First-principles data

* amorphous InGaZnO4 with a low mass density of 5.24 g cm⁻³, O atom (neighbours Ga at 1.82 Å (which has 3 O), Zn at 1.92 Å (4 O), In at 2.24 Å (6 O); 1.96 Å from the defect) at an O vacancy (charge +1; the missing O was bonded to 1 Ga and 2 Zn; nearest metals Ga at 1.5 Å, Zn at 1.8 Å, Zn at 2.1 Å, Zn at 3.4 Å and Ga at 3.6 Å): HSE06 on r2SCAN geometries (remark: not checked against measurements; a learned potential made the glass; this form is never the stable one in HSE06) isotropic ¹⁷O hyperfine coupling -48.8 MHz, principal ¹⁷O hyperfine value (smallest in size) -35.6 MHz, principal ¹⁷O hyperfine value (middle in size) -36.2 MHz, principal ¹⁷O hyperfine value (largest in size) -74.7 MHz